Compound  Space group  Theory  Density [g/cm³]  Energy above competing phases [meV/atom]  Cohesive energy [eV/atom]
Cl1 N1 Zn2  Pna21  r2SCAN meta-GGA  4.44  -109  2.90